Crystal & Symmetry & System & Functional & E$_{surf}$ [J/m²] \\
\hline
Mg5Ag2Sb4 & P-42m & (100) surface & DFT-r2SCAN & 0.6 \\
RhGa5 & I4/mcm & (211) surface & DFT-r2SCAN & 0.9 \\
Ba4Bi2Cd2O10(O2) & Cm & (010) surface & DFT-r2SCAN & 0.8 \\
Pt$_5$BeSi$_2$ (001) surface & P4/nmm & - & DFT-r2SCAN & 1.3 \\